ferroelectric orthorhombic hafnia, Zr substituting for Hf, net spin moment: 0 μB for charge 0, 1 μB for charge -1 | HISS (remark: such values missed their lab check) | relaxation energy (charge 0, from the geometry of charge -1) 1.00 eV | Huang Rhys factor (charge 0, from the geometry of charge -1) 18 | effective phonon energy (charge 0, along the 0/-1 configuration coordinate) 50 meV | effective phonon energy (charge -1, along the 0/-1 configuration coordinate) 47 meV | emission width at 0 K (hole capture at charge -1) 0.57 eV
sapphire (aluminum oxide), complex formed by La substituting for Al and an O vacancy, total magnetic moment 0 μB for q = +2 and 1 μB for q = +1, metastable configuration at q = +1 | hybrid DFT (HSE06) (remark: such values missed their lab check) | relaxation energy (charge +2, from the geometry of charge +1) 1.46 eV | Huang Rhys factor (charge +2, from the geometry of charge +1) 25 | effective phonon energy (charge +2, along the +2/+1 configuration coordinate) 50 meV | relaxation energy (charge +1, from the geometry of charge +2) 1.44 eV | Huang Rhys factor (charge +1, from the geometry of charge +2) 24 | effective phonon energy (charge +1, along the +2/+1 configuration coordinate) 50 meV